Simulation summary

formula & symmetry & case & method & calculated width of the largest electronic gap close to EF [eV] & calculated energy of the lowest unoccupied state relative to the highest occupied state [eV] & total spin moment per cell [μB] & largest local magnetic moment (spin contribution) [μB] \\
\hline
BaTiAs2O8 & P-3 & point defect Ge_As, substituted fraction x = 1/6 & HSE06 & 3.356 & 1.175 & 1 & 0.667 \\